Task: estimate the PBEsol result for CoH6K2Zn in No. 164.
Answer: elastic stiffness constant C13 2.08 GPa, elastic stiffness constant C33 175.3 GPa, elastic stiffness constant C44 10.79 GPa, largest local magnetic moment (spin contribution) 0.224 μB, ν (Hill average) 0.239 and polycrystalline longitudinal sound velocity 4.434 km/s

Task: estimate the PBEsol result for Ca2SrTe3 in No. 164.
Answer: elastic stiffness constant C13 27.38 GPa, elastic stiffness constant C33 61.94 GPa, elastic stiffness constant C44 31.74 GPa, median energy of optical transitions 4.667 eV, ν (Hill average) 0.244 and polycrystalline longitudinal sound velocity 3.902 km/s

Q: What does r2SCAN give for As2MnNiSr in No. 119?
A: The elastic stiffness constant C13 is 45.89 GPa, the elastic stiffness constant C33 is 70.50 GPa, the elastic stiffness constant C44 is 25.55 GPa, the largest local magnetic moment (spin contribution) is 3.640 μB, the ν (Hill average) is 0.302 and the polycrystalline longitudinal sound velocity is 4.055 km/s.

Q: What does PBEsol give for Hf6ZrTiP2 in P4/mmm?
A: The elastic stiffness constant C13 is 49.97 GPa, the elastic stiffness constant C33 is 263.7 GPa, the elastic stiffness constant C44 is 15.35 GPa, the largest local magnetic moment (spin contribution) is 0.236 μB and the ν (Hill average) is 0.345.

Q: What does r2SCAN give for Cd4STe4Zn in No. 160?
A: The elastic stiffness constant C13 is 29.76 GPa, the elastic stiffness constant C33 is 77.84 GPa, the elastic stiffness constant C44 is 13.58 GPa, the ν (Hill average) is 0.339, the polycrystalline longitudinal sound velocity is 3.450 km/s and the polycrystalline transverse sound velocity is 1.701 km/s.

Q: What does rev-vdW-DF2 give for HfPt2S6 in P-31m?
A: The elastic stiffness constant C13 is 17.91 GPa, the elastic stiffness constant C33 is 28.44 GPa, the elastic stiffness constant C44 is 2.97 GPa and the ν (Hill average) is 0.341.

Task: estimate the LDA result for Fe3GaZn2 in No. 123 (remark: doubtful: it relaxed to a cell whose proportions differ from the given one's by over 8%).
Answer: elastic stiffness constant C13 185.7 GPa, elastic stiffness constant C33 218.1 GPa, elastic stiffness constant C44 149.8 GPa, largest local magnetic moment (spin contribution) 1.878 μB, MAE (positive for easy axis) 0.016 meV/atom and volumetric magnetocrystalline anisotropy K_mc (positive for easy axis, negative for easy plane) 0.221 MJ/m³

Task: estimate the PBEsol result for Cr4Ga3Hf in No. 123.
Answer: elastic stiffness constant C13 96.39 GPa, elastic stiffness constant C33 180.9 GPa, elastic stiffness constant C44 98.75 GPa, largest local magnetic moment (spin contribution) 2.513 μB, ν (Hill average) 0.280 and polycrystalline longitudinal sound velocity 5.097 km/s

Q: What does PBEsol give for PdPtSb2Yb2 in No. 115 (remark: doubtful)?
A: The elastic stiffness constant C13 is 64.97 GPa.

Task: estimate the WC result for Ga2TiZn in No. 123.
Answer: elastic stiffness constant C13 69.65 GPa, elastic stiffness constant C33 223.5 GPa, elastic stiffness constant C44 76.96 GPa, ν (Hill average) 0.230, polycrystalline longitudinal sound velocity 5.590 km/s and polycrystalline transverse sound velocity 3.312 km/s

Task: estimate the r2SCAN result for Pd2BiTe in P-6m2.
Answer: elastic stiffness constant C13 76.29 GPa, elastic stiffness constant C33 151.5 GPa, elastic stiffness constant C44 30.49 GPa, ν (Hill average) 0.382, polycrystalline longitudinal sound velocity 3.647 km/s and polycrystalline transverse sound velocity 1.596 km/s

Q: What does PBEsol give for AsCCr4Mg2 in No. 164?
A: The elastic stiffness constant C13 is 71.72 GPa, the elastic stiffness constant C33 is 258.7 GPa, the elastic stiffness constant C44 is 75.54 GPa, the largest local magnetic moment (spin contribution) is 0.201 μB, the ν (Hill average) is 0.240 and the polycrystalline longitudinal sound velocity is 6.702 km/s.

Q: What does r2SCAN give for AlMoTi2 in No. 123?
A: The elastic stiffness constant C13 is 97.00 GPa, the elastic stiffness constant C33 is 216.2 GPa, the elastic stiffness constant C44 is 55.17 GPa, the ν (Hill average) is 0.311, the polycrystalline longitudinal sound velocity is 6.352 km/s and the polycrystalline transverse sound velocity is 3.328 km/s.

Q: What does PBEsol give for Cu2MnRh5 in No. 139?
A: The elastic stiffness constant C13 is 183.8 GPa, the elastic stiffness constant C33 is 302.3 GPa, the elastic stiffness constant C44 is 157.4 GPa, the largest local magnetic moment (spin contribution) is 2.377 μB, the ν (Hill average) is 0.281 and the polycrystalline longitudinal sound velocity is 5.906 km/s.

Task: estimate the HISS result for CrOsTa2 in No. 123.
Answer: elastic stiffness constant C13 155.2 GPa, elastic stiffness constant C33 571.9 GPa, elastic stiffness constant C44 112.4 GPa, ν (Hill average) 0.281, polycrystalline longitudinal sound velocity 5.455 km/s and polycrystalline transverse sound velocity 3.008 km/s

Task: estimate the r2SCAN result for YTaN2O in P4mm (at 10 GPa).
Answer: elastic stiffness constant C13 147.1 GPa, elastic stiffness constant C33 242.7 GPa, elastic stiffness constant C44 46.82 GPa, ν (Hill average) 0.338, polycrystalline longitudinal sound velocity 6.028 km/s and polycrystalline transverse sound velocity 2.981 km/s

Q: What does PBEsol give for Al5Ga2P7 in No. 160?
A: The elastic stiffness constant C13 is 45.20 GPa, the elastic stiffness constant C33 is 168.8 GPa, the elastic stiffness constant C44 is 41.97 GPa, the ν (Hill average) is 0.267, the H_V (empirical estimate) is 7.206 GPa and the polycrystalline longitudinal sound velocity is 7.243 km/s.

Q: What does PBEsol give for Al4Co5Cu in No. 123?
A: The elastic stiffness constant C13 is 145.2 GPa, the elastic stiffness constant C33 is 299.0 GPa, the elastic stiffness constant C44 is 154.0 GPa, the largest local magnetic moment (spin contribution) is 0.397 μB and the ν (Hill average) is 0.251.

Q: What does r2SCAN give for Fe2V2W in No. 166 (remark: doubtful)?
A: The elastic stiffness constant C13 is 119.8 GPa, the elastic stiffness constant C33 is 283.7 GPa, the elastic stiffness constant C44 is 95.03 GPa, the largest local magnetic moment (spin contribution) is 2.524 μB, the ν (Hill average) is 0.275 and the polycrystalline longitudinal sound velocity is 5.614 km/s.

Q: What does HSE06 give for LuN2OTa in No. 99 (pressurized to 10 GPa)?
A: The elastic stiffness constant C13 is 142.3 GPa, the elastic stiffness constant C33 is 201.4 GPa, the elastic stiffness constant C44 is 19.86 GPa and the ν (Hill average) is 0.373.

Q: What does PBEsol give for CdHf in No. 129?
A: The elastic stiffness constant C13 is 77.32 GPa, the elastic stiffness constant C33 is 114.8 GPa, the elastic stiffness constant C44 is 58.49 GPa, the ν (Hill average) is 0.312, the polycrystalline longitudinal sound velocity is 3.550 km/s and the polycrystalline transverse sound velocity is 1.854 km/s.

Task: estimate the r2SCAN result for LiSbSr in No. 194.
Answer: elastic stiffness constant C13 19.31 GPa, elastic stiffness constant C33 52.27 GPa, elastic stiffness constant C44 30.62 GPa, ν (Hill average) 0.174, polycrystalline longitudinal sound velocity 4.212 km/s and polycrystalline transverse sound velocity 2.647 km/s

Q: What does r2SCAN give for RbSc2Se4Tl in No. 187?
A: The elastic stiffness constant C13 is 26.36 GPa, the elastic stiffness constant C33 is 87.00 GPa, the elastic stiffness constant C44 is 25.69 GPa, the ν (Hill average) is 0.255, the polycrystalline longitudinal sound velocity is 3.885 km/s and the polycrystalline transverse sound velocity is 2.229 km/s.

Q: What does PBEsol give for InSc2Se in No. 166?
A: The elastic stiffness constant C13 is 61.30 GPa, the elastic stiffness constant C33 is 119.4 GPa, the elastic stiffness constant C44 is 57.37 GPa, the ν (Hill average) is 0.284, the polycrystalline longitudinal sound velocity is 4.839 km/s and the polycrystalline transverse sound velocity is 2.659 km/s.

Task: estimate the PBEsol result for Ag2LiSe4Ta in No. 111.
Answer: elastic stiffness constant C13 4.37 GPa, elastic stiffness constant C33 28.02 GPa, elastic stiffness constant C44 3.34 GPa and ν (Hill average) 0.300

Q: What does r2SCAN give for AgBa2NiSb2 in No. 187?
A: The elastic stiffness constant C13 is 29.36 GPa, the elastic stiffness constant C33 is 66.44 GPa, the elastic stiffness constant C44 is 25.96 GPa, the largest local magnetic moment (spin contribution) is 0.281 μB, the ν (Hill average) is 0.287 and the polycrystalline longitudinal sound velocity is 3.595 km/s.

Q: What does WC give for ordered Sr0.8Ca0.2S in No. 139?
A: The elastic stiffness constant C13 is 18.98 GPa, the elastic stiffness constant C33 is 131.4 GPa, the elastic stiffness constant C44 is 26.83 GPa, the ν (Hill average) is 0.236, the polycrystalline longitudinal sound velocity is 5.452 km/s and the polycrystalline transverse sound velocity is 3.206 km/s.

In experiments on Eu (Im-3m), the longitudinal speed of sound is 1.931 km/s (293 K). In experiments on Eu (bcc, Im-3m), the Poisson's ratio is 0.152. In experiments on Eu (phase not stated), the ordered moment is 5.9 μB (for Eu, 4.2 K, neutron diffraction).
Q: What does HSE06 give for Eu in P63/mmc?
A: The elastic stiffness constant C13 is 1.34 GPa, the elastic stiffness constant C33 is 28.99 GPa, the elastic stiffness constant C44 is 4.61 GPa, the largest local magnetic moment (spin contribution) is 7.298 μB, the ν (Hill average) is 0.284 and the polycrystalline longitudinal sound velocity is 1.955 km/s.

Q: What does PBEsol give for potassium lutetium sulfide in No. 166?
A: The elastic stiffness constant C13 is 26.28 GPa, the elastic stiffness constant C33 is 85.02 GPa, the elastic stiffness constant C44 is 30.81 GPa, the ν (Hill average) is 0.230, the polycrystalline longitudinal sound velocity is 4.373 km/s and the polycrystalline transverse sound velocity is 2.590 km/s.

Q: What does r2SCAN+D3(BJ) give for HfSeHBr in R3m?
A: The elastic stiffness constant C13 is 7.71 GPa, the elastic stiffness constant C33 is 42.95 GPa, the elastic stiffness constant C44 is 8.94 GPa and the ν (Hill average) is 0.249.

Task: estimate the r2SCAN result for Al2CoHf2Ir2Ni in No. 115.
Answer: elastic stiffness constant C13 166.7 GPa, elastic stiffness constant C33 262.1 GPa, elastic stiffness constant C44 101.0 GPa, largest local magnetic moment (spin contribution) 1.428 μB, ν (Hill average) 0.335 and polycrystalline longitudinal sound velocity 4.829 km/s

Task: estimate the PBEsol result for CdMg2S2Se in No. 160.
Answer: elastic stiffness constant C13 38.90 GPa, elastic stiffness constant C33 87.29 GPa, elastic stiffness constant C44 14.34 GPa, ν (Hill average) 0.364, polycrystalline longitudinal sound velocity 4.726 km/s and polycrystalline transverse sound velocity 2.188 km/s